Calculations on Ti2Cr6CN3 in C2 with SCAN (remark: doubtful: it includes the strain energy of another functional's geometry) yield a ΔEf of -0.5 eV/atom. Calculations on a sheet of YOI in P4/nmm (1 layer) with vdW-DF-C09 yield a ΔEf of -3.1 eV/atom. Calculations on WMoSi4 in Cmme with GGA-PBEsol yield a ΔEf of -0.5 eV/atom. With r2SCAN+D4, we obtain for In4TeSeS2 in Pm (remark: doubtful: it includes the strain energy of another functional's geometry) a ΔEf of -0.6 eV/atom. With PET-OMAD-S (machine-learned potential), we obtain for ZrTi2N3 in I4/mmm a ΔEf of -1.9 eV/atom. With PBE+D3(BJ), we obtain for a two-dimensional (2D) nanosheet of NbSnS2Se2 in Pm (1 ML) a ΔEf of -0.6 eV/atom. With LDA, we obtain for ZrSn2GeO8 in I-4 a ΔEf of -2.3 eV/atom. Calculations on Mg6P3Br2Cl in R32 with PET-OMAD-S+D3(BJ) (machine-learned potential) yield a ΔEf of -0.8 eV/atom.